Simulation summary

N on O's site with added H near the interface of amorphous Al2O3 on amorphous InGaZnO4, 0.2 Å into the amorphous InGaZnO4 from interface 1
functional: DFT (r2SCAN)
remark: one site in one model; one charge is only metastable; the glass itself may hold the carrier; the passivant doesn't stay bonded at the defect; includes a wider rearrangement of the stack; its depth differs with its charge; the same calculation in HSE06 missed its lab check
E_t − E_v (+5/+4), a-InGaZnO4: 1.53 eV

the gas-phase dissociative electron attachment e⁻ + SnH3(NHtBu) → SnH2(NHtBu)⁻ + H
functional: CCSD(T)//ωB97X-D3(BJ)
remark: not checked against measurements
reaction threshold energy from thermochemistry at 0 K: 1.17 eV

Os (P63/mmc), Te on Os's site at the I2 stacking fault on (0001)
functional: DFT (r2SCAN)
Q_Bader(Te), site nearest the fault plane: 0.28 e
d_min(Te–X) at the site nearest the fault plane, X = any neighboring atom: 2.765 Å
Q_Bader(Te), far from the fault: 0.38 e
Te nearest-neighbour distance far from the fault plane: 2.733 Å
relaxation volume at a bulk-like site far from the fault plane: 5.6 Å³

Ru (Fm-3m), in uniaxial strain normal to (110), lateral lattice held
functional: DFT (r2SCAN)
remark: run without spin, though a magnetic state lies lower at the highest stress
separation of the neighboring ruthenium atoms pulled apart most under tensile loading to 0% strain: 2.676 Å
separation of the neighboring ruthenium atoms pulled apart most under tensile loading to 1.2% strain: 2.708 Å
separation of the neighboring ruthenium atoms pulled apart most under tensile loading to 3% strain: 2.757 Å

HfSiO4 (hafnium orthosilicate) (I41/amd, tetragonal), pair made of a Si-on-Hf antisite defect and Hf-site Y, charge 0, spin 1/2, about Cs symmetry, nucleus: Y with 8 O at 2.20 to 2.50 Å, part of the defect, 2.5 Å from the atom with the most spin
functional: r²SCAN on HSE06 geometries
remark: a lower, rearranged state exists; the isotropic part lacks core polarization
A_iso(⁸⁹Y): 3.01 MHz
A_dip(⁸⁹Y) (A∥ = A_iso + 2A_dip): -0.08 MHz

a-HfO2/1L-WS2 heterostructure, O atom (bonded to 3 Hf at 2.07 to 2.23 Å; 0.0 Å from the defect's centre; 1.6 Å into the amorphous HfO2 from the interface) at an O dangling bond (backed by three Hf) (charge -1; 1.6 Å into the amorphous HfO2 from the interface) in a stack
functional: PBEsol ΔSCF on HSE06+D3(BJ) geometries
remark: atoms' shifts narrowly missed their lab check; one small model of the interface
O 1s binding energy shift with respect to the same atom without the defect: -2.24 eV
O 1s core-level shift in the initial-state approximation, with respect to the same atom in the absence of the defect: -1.49 eV
ΔE_B^final(O 1s), screening term only, vs. the same atom without the defect: -0.75 eV

HfN (Fm-3m), randomly placed Ru atoms on Hf sites, 2.9 per 100 lattice sites, or 6% of the Hf sites
functional: DFT-PBEsol
remark: many defects may have changed form on relaxing
electronic density of states at the Fermi energy, N(E_F): 0.30 states/(eV atom)

InGaAs2, recoiling In atom, CuAu-ordered zinc blende structure, bonded to 4 As, 144-atom cell at 0 K, kicked about 3° off [-1-1-1], 67° from pointing at a bonded neighbour, on a line that passes 2.1 Å from the As atom 4.3 Å ahead
functional: r²SCAN molecular dynamics
maximum PKA displacement at a recoil energy of 6.91 eV: 3.02 Å
maximum PKA displacement at a recoil energy of 8.29 eV: 3.62 Å
maximum PKA displacement at a recoil energy of 9.95 eV: 5.19 Å

amorphous In-Zn mixed oxide with a molar In-to-Zn ratio of 1:2, O atom (neighbours In at 2.05 Å (which has 4 O), In at 2.20 Å (6 O), In at 2.45 Å (6 O), In at 2.49 Å (6 O); 2.19 Å from the defect) at an O vacancy (charge +2; the missing O was bonded to 2 In and 2 Zn; nearest metals In at 2.2 Å, Zn at 2.2 Å, In at 2.3 Å, Zn at 2.8 Å and Zn at 3.4 Å), broadening of 1 eV, energy axis shifted so the ZnO peak matches experiment
functional: r²SCAN with a full core hole
remark: such values missed their lab check; a learned potential made the glass
O K-edge absorption onset at a cross section of 0.25 Mb: 530.34 eV
centroid energy of the O K-edge absorption spectrum between 528 and 548 eV: 537.92 eV
energy of the 1st of 2 peaks in the oxygen K-edge X-ray absorption spectrum: 533.0 eV
O K-edge absorption peak energy (2nd of 2 peaks): 538.3 eV

3C-SiC (F-43m) with V on 3.12% of the Si sites (1.5×10²¹ cm⁻³), periodic array of neutral dopants, at the undoped r2SCAN lattice, site symmetry -42m, no spin-orbit coupling
functional: DFT (r2SCAN)
remark: not checked against measurements; another form is close in energy, and other methods may prefer it
energy shift of the top of the valence band on doping, with the cores of the host atoms lined up: -0.113 eV
spectral weight retained by the valence band edge: 94 %
atom-projected weight of V at the valence band edge E_V: 2.6 %
valence band edge spin splitting (minority minus majority): 0.009 eV
E_C(doped) − E_C(undoped) with the host cores aligned: -0.003 eV
remaining spectral weight at the bottom of the conduction band: 89 %

monolayer of MoS2, then modified (S replaced by 2 O: 8.6 per nm²), recoil ejection of MoO from the surface, outward-normal kick to the whole MoO group incl. shared ligands, 3 Mo-S, 3 Mo-O and 1 O-Mo bonds to the surface, Mo 3.35 Å below the highest atom, 1.40 nm² cell, 0 K, one trajectory, 11.96 eV recoil
functional: r²SCAN molecular dynamics
angle between the MoO2 velocity and the surface normal at the moment of escape: 24 °
in-plane centre-of-mass kinetic energy of the MoO2 group as it comes free: 0.11 eV
rotation-vibration kinetic energy of the MoO2 fragment as it breaks free of the surface: 0.46 eV
substrate kinetic energy as MoO2 escapes from the surface: 1.87 eV
largest slab-atom displacement at the moment the ejected MoO2 comes clear: 1.69 Å

Mo adatom on the Mo/Si-terminated (110) surface of C11b MoSi2, bulk-terminated surface
functional: DFT (r2SCAN)
remark: not checked against measurements; its lowest form is Mo on Si's site plus Si adatom; uses lower magnetic states in which it wasn't relaxed; this ideal face wouldn't be stable in equilibrium; may not be converged with the cell's size
effective formation energy with chemical potentials set by the stoichiometric bulk crystal at 300 °C: 1.96 eV